{"formula": "C8GeSi7", "sg": "R3m", "xc": "DFT (PBE)", "energy of formation [eV/atom]": -0.18}